We ran r²SCAN0 on monoclinic In₄GaAlNP₅ (Cm, No. 8) (remark: doubtful: the cell and its end members may not have kept one structure) and found that its alloy formation enthalpy from the Cm parent compounds In₅AlNP₅ and Ga₅AlNP₅ is 62.13 meV/atom.